DFT results

According to HSE12, Rb2Ag2ThO4 (C2/m) has an orientationally averaged effective hole mass (harmonic average) of 1.722 m_0, a Hill shear modulus of 19.40 GPa, a VRH-averaged elastic modulus E of 51.47 GPa, a highest Gamma-point phonon wavenumber of the calculated cell of 633.7 1/cm, a Poisson's ratio (Voigt–Reuss–Hill average) of 0.327 and an isotropic aggregate V_P of 3.437 km/s. At the DFT (PBEsol) level, CaCl3In (Cmcm) shows an orientationally averaged effective hole mass (harmonic average) of 1.501 m_0, a Hill shear modulus of 9.77 GPa, a VRH-averaged elastic modulus E of 25.63 GPa, a Poisson's ratio (Voigt–Reuss–Hill average) of 0.312 and an isotropic aggregate V_P of 3.350 km/s. At the r2SCAN meta-GGA level, AsBaISe2Sr3 (Pm) shows an orientationally averaged effective hole mass (harmonic average) of 0.534 m_0, a highest Gamma-point phonon wavenumber of the calculated cell of 158.9 1/cm and an energy of mixing ΔE_mix (reference states: Ba4AsSe2I and Sr4AsSe2I, both in space group P2/m) of 8.245 meV per atom. According to DFT (PBEsol), GaHfLiPt (F-43m) has an orientationally averaged effective hole mass (harmonic average) of 0.608 m_0, a Hill shear modulus of 72.46 GPa, a VRH-averaged elastic modulus E of 187.0 GPa, a stiffness matrix element C11 of 200.8 GPa and a stiffness matrix element C12 of 122.7 GPa.